First-principles data

crystal; symmetry; case; method; remark; result
BaCaPb; No. 129; -; HSE; -; B0 26 GPa
VIr4Ni3; I4/mmm; -; r²SCAN; -; heat of formation -0.18 eV atom⁻¹
AgAuBr4; C2/m; -; PET-MAD-S 1.6+D3(BJ) (machine-learned potential); -; heat of formation -0.43 eV atom⁻¹
SrCuMnGe2; I-4m2; +1% uniaxial strain along [001]; DFT-LDA; -; "density of states N(E) averaged over approximately EF ± 0.2 eV 0.599 states/eV per atom; near-EF spin polarization -3.70 %; highest spin magnetic moment among all atomic sites 2.697 μB; MAE (positive for easy axis) -0.022 meV/atom; MAE density (easy axis if positive) -0.197 MJ/m³; orbital moment of the most magnetic element 0.019 μB"
C4SO7; No. 146; -; BEEF-vdW; doubtful: it includes the strain energy of another functional's geometry; heat of formation -0.39 eV atom⁻¹
CrIr3; No. 221; under uniaxial strain of +1.5% in the [111] direction; r²SCAN; -; volume 13.9 Å³/atom
HfTi2Pt4Sb4; No. 40; -; r²SCAN; -; conduction-band effective mass 0.63 m0
YSeCl; No. 59; -; HSE06+D3; -; volume 29.2 Å³/atom
Bi2InO4F; No. 12; biaxially strained by +1.6% in the (001) plane; PBEsol+D3(BJ); -; "strain-induced change in total energy 4.404 meV/atom; mean in-plane stress σ∥ (positive = tensile) 3.143 GPa"
ordered Ta0.5Nb0.5N; No. 44; biaxially strained by +2.4% in the (001) plane; r²SCAN; -; "a-axis length 3.017 angstrom; length of lattice vector b 5.905 angstrom; unit-cell edge length c 5.041 angstrom; D_calc 11.16 g cm⁻³; mean nearest-neighbour (NN) spacing 2.236 angstrom; shortest N–X distance (X in the first shell) 2.235 angstrom"
Ti3Fe4Ga; P4/mmm; -; r²SCAN; doubtful: two programs disagree under PBEsol; density of states N(E) averaged over approximately EF ± 0.2 eV 0.413 states/eV per atom
Ag3NbS2Se2; No. 35; -; HSE; -; computed bandgap 2.37 eV